Computed values

## HgPtAsO6 in P-31c
r²SCAN results
enthalpy of formation: -0.78 eV per atom

## RbNaAg2Br4 in I222
r²SCAN+rVV10 results
unsigned quadrupole coupling constant (QCC) of Na: 0.618 MHz
highest zero-field quadrupole resonance frequency of the Na nuclei: 0.347 MHz
electric field gradient (EFG) Vzz at silver nuclei: -14.1 ×10²¹ V/m²
η of the EFG at Ag: 0.41
electric field gradient (EFG) Vzz at bromine nuclei: 21.9 ×10²¹ V/m²
η of the EFG at Br: 0.16

## MgIr2Ga2 in P4/mbm
r²SCAN results
unsigned quadrupole coupling constant (QCC) of Ga: 23.4 MHz
highest zero-field quadrupole resonance frequency of the Ga nuclei: 12.1 MHz

## CrGe3Pr in No. 194
r²SCAN results
elastic constant C11: 181 GPa
elastic constant C12: 63.6 GPa
elastic constant C13: 32.7 GPa
elastic constant C33: 130 GPa
elastic constant C44: 43.8 GPa

## I7Rh3Se in No. 156
r²SCAN+rVV10 results
Rh–Se nearest-neighbor distance: 2.48 angstrom
Rh–I nearest-neighbor distance: 2.66 angstrom

## Cl4CsLiPb in No. 11
HSE06 results
theoretical energy gap: 4.95 eV

## SrCuInS3 in P21/m
r²SCAN results
rate of change of the band gap with pressure: 89.0 meV/GPa
theoretical dE_g/d ln V: -5.13 eV
theoretical logarithmic volume derivative of the minimum direct bandgap: -5.12 eV
hydrostatic bulk modulus: 57.7 GPa

## Cu3GaSr3 in No. 12
r²SCAN results
mean Sr Bader volume: 23.1 Å3
mean Cu Bader volume: 29.8 Å3
mean Ga Bader volume: 25.8 Å3

## BaO6SiTe in No. 163
r²SCAN results
tellurium 5p occupation number per atom: 1.3
Te 5p-band center vs. VBM (occupied states): -4.84 eV
oxygen 2p occupation number per atom: 5.1
O 2p-band center vs. VBM (occupied states): -2.03 eV

## F6Na2RbSb in No. 146
r²SCAN results
fluorine 2p occupation number per atom: 5.7
F 2p-band center vs. VBM (occupied states): -3.04 eV

## Au2P2S6 in No. 12
r²SCAN+rVV10 results
solar absorptance αs (opaque): 69 %
light transmittance τv of a 10 nm layer: 70 %
width of the hyperbolic frequency range: 0.72 eV
avg. Im ε_inter for λ from 800 to 2500 nm: 11

## RbYS2 in R-3m
r²SCAN+rVV10 results
shear modulus μ: 30.3 GPa
tensile modulus: 75.4 GPa
Poisson's ratio ν: 0.24
theoretical density: 3.67 g cm⁻³
hydrostatic bulk modulus: 48.7 GPa
universal anisotropy index A^U: 0.55